Simulation summary

With transition-state theory on rev-vdW-DF2//r2SCAN+rVV10 (no better than guessing on published processes), we obtain for the initial uptake of bis(ethylbenzene)molybdenum with no inhibitor on bare cubic TaN(100), distorted versus amorphous SiO2 with 4.1 OH per nm² (precursor at 10 Pa) (remark: this method missed its lab check on sticking probabilities; first steps on ideal surfaces, not a film's selectivity; one patch of a glass that a learned potential made; the limits are for a further step that takes 1 s or no time; the slab has a lower form; this approach missed its lab check on selectivity; uptake on SiO2 is rough; uptake on TaN(100) may be too high) a lower-bound estimate of the decadic logarithm of the uptake-rate ratio of TaN(100) to SiO₂ at 150 °C of 6.5, a lower-bound estimate of the decadic logarithm of the uptake-rate ratio of TaN(100) to SiO₂ at 250 °C of 6.4, a lower-bound estimate of the decadic logarithm of the uptake-rate ratio of TaN(100) to SiO₂ at 350 °C of 6.2, an upper limit of log10 of the uptake rate on TaN(100) over that on SiO₂ at 150 °C of 8.9, an upper limit of log10 of the uptake rate on TaN(100) over that on SiO₂ at 250 °C of 10.9 and an upper limit of log10 of the uptake rate on TaN(100) over that on SiO₂ at 350 °C of 12.2.